DFT results

crystal  space group  case  theory  result  experiment
Cs2ZnCoO4  I-4  -  DFT-r2SCAN  heat of formation -1.46 eV/atom  -
FeCl3 (iron chloride)  Pnnm  -  r²SCAN+rVV10  net magnetization 0.00 μB/atom  -
Ca8YFe  P-3m1  double counting: fixed, kelvin: 600  PBEsol+DMFT at 600 K with a fixed double counting  relative DMFT spectral weight of the magnetic ions at the poorer gap edge (taken as 0 for no gap or a gap set by a wide band) 0.0 %  -
LaBiNi2O6 (lanthanum bismuth nickel oxide)  P21/m  -  r²SCAN+U  heat of formation -1.81 eV/atom  -
BaLaMgRuO6  F-43m  -  DFT-r2SCAN  net magnetization 0.00 μB/atom  -
Tl2CoPdF6 (thallium cobalt palladium fluoride)  P4/mmm  -  r²SCAN+U fit to orders, Monte Carlo  Néel temperature TN from a fit to the energies of magnetic orderings 538 K  -
TaNiB2 (tantalum nickel boride)  Pnma  -  DFT-r2SCAN  mismatch between the occupied Ni d states and those of Pd 0.40 eV  -
KBePO4  Pna21  -  GW (G0W0@r²SCAN)  calculated band gap 8.89 eV  -
TlCuMn2Se3  Cmme  -  DFT-r2SCAN  heat of formation -0.62 eV/atom  -
Rb2LiMoCl6  R3  double counting: following, kelvin: 1200  PBEsol+DMFT at 1200 K  relative DMFT spectral weight of the magnetic ions at the poorer gap edge (taken as 0 for no gap or a gap set by a wide band) 50 %  -
KMn2O4  C2/m  -  DFT-PBE  largest atomic magnetic moment 2.67 Bohr magnetons; net magnetization 0.04 T; magnitude of the spin polarisation of the Fermi-level density of states 18 %; FM stabilisation energy against the most favourable competing order -11 meV per magnetic atom  -
KCrS2 (potassium chromium sulfide)  Fd-3m  -  DFT-r2SCAN  D_calc 3.20 g/cm^3; energy above the lowest-energy combination of other phases 103 meV per atom; cohesive energy 3.72 eV/atom  -
Ra2FeTaO6 (radium iron tantalum oxide)  P4/mmm  -  r²SCAN+U  atomic volume 14.6 Å³ per atom  -
Sr2ScOsO6 (strontium scandium osmium oxide)  I4/m  -  DFT-PBE  D_calc 6.45 g/cm^3; energy above the lowest-energy combination of other phases -50 meV per atom; cohesive energy 5.96 eV/atom; DOS(EF) 0.06 per eV per atom  -
Y4NiAs  P21/m  -  DFT-r2SCAN  net magnetization 0.24 μB/atom  -
farringtonite Mg3(PO4)2  -  -  r²SCAN+rVV10  calculated band gap 5.88 eV  -
CoAsO4  P21/c  -  DFT-PBE  heat of formation -1.04 eV/atom  -
KRaGaTe5  I4/mcm  -  r²SCAN+rVV10  heat of formation -0.91 eV/atom  -
Co3Al3Cr2O12 (cobalt aluminum chromium oxide)  R3  -  r²SCAN+U  modulus of rigidity (G) 145.5 GPa; elastic modulus (E) 363 GPa  -
BiOF  I4mm  -  DFT-PBE  calculated band gap 1.02 eV  BiOF (matlockite (PbFCl) type, P4/nmm): band gap 3.6 eV
Sr2RhC2 (strontium rhodium carbide)  P-3m1  -  DFT-r2SCAN  calculated band gap 0.00 eV  -
SrOsSiO5  C2/c  -  a test of r²SCAN's magnetic order (no splitting calculated)  mean altermagnetic spin-splitting energy calculated with the HSE06 hybrid functional 0.000 eV  -
intermetallic La6CoBi2  P4/mnc  -  DFT-r2SCAN  atomic volume 31.7 Å³ per atom  -
K3LaI3Br3  R3  -  r²SCAN+rVV10  atomic volume 43.2 Å³ per atom  -